Calculated properties

At the ωB97X-D3(BJ) level, gaseous NO2 (name: nitrogen dioxide) shows a Hirshfeld atomic charge of N of 0.20 e, a Hirshfeld charge on each O atom of -0.10 e, a Hirshfeld ρ<sub>s</sub>(N) of 0.43 and a Hirshfeld spin density on each oxygen atom of 0.28.
According to ωB97X-D3(BJ), gaseous NH2F (name: fluoroamine) has a Hirshfeld atomic charge of N of -0.15 e, a Hirshfeld charge on each H atom of 0.13 e and a Hirshfeld atomic charge of F of -0.12 e.